First-principles data

Q: What does r²SCAN give for the Al self-interstitial (Al_{i}) in alpha-Al2O3 (in its lowest form at each charge) (remark: not checked against measurements)?
A: The lowest principal value of the defect elastic dipole, q = +3, Fermi energy at the valence-band maximum (expansion positive) is 5.6 eV, the median eigenvalue of P_ij for q = +3 and E_F = E_v (positive = lattice expansion) is 5.6 eV and the P_1 in the +3 charge state for E_F = E_v (elastic dipole principal values ordered P_1 ≥ P_2 ≥ P_3, positive for dilatation of the crystal) is 50.1 eV.

Task: estimate the HSE result for P at the Si position next to C at the Si position (PSi–CSi) in beta-Si3N4 (P6_3/m) (in its lowest form at each charge) (remark: not checked against measurements).
Answer: lowest principal value of the defect elastic dipole, q = +1, Fermi energy at the valence-band maximum (expansion positive) -25.4 eV, median eigenvalue of P_ij for q = +1 and E_F = E_v (positive = lattice expansion) -14.3 eV and P_1 in the +1 charge state for E_F = E_v (elastic dipole principal values ordered P_1 ≥ P_2 ≥ P_3, positive for dilatation of the crystal) 0.3 eV

Task: estimate the HSE result for substitutional O (OSi) in diamond cubic Si (Fd-3m) (in its lowest form at each charge).
Answer: lowest principal value of the defect elastic dipole, q = -1, Fermi energy at the valence-band maximum (expansion positive) -16.8 eV, median eigenvalue of P_ij for q = -1 and E_F = E_v (positive = lattice expansion) -5.8 eV and P_1 in the -1 charge state for E_F = E_v (elastic dipole principal values ordered P_1 ≥ P_2 ≥ P_3, positive for dilatation of the crystal) 1.2 eV

Task: estimate the r²SCAN result for Be at the Si position (BeSi) in 3C-SiC (in its lowest form at each charge) (remark: the spin is unsure; not checked against measurements).
Answer: lowest eigenvalue of the elastic dipole tensor in charge state 0 (positive for lattice expansion) -2.5 eV, P_2 (q = 0), elastic dipole tensor eigenvalue with P_1 ≤ P_2 ≤ P_3 (positive for expansion) -1.8 eV and largest principal value of the elastic dipole tensor in charge state 0 (positive for lattice expansion) 2.4 eV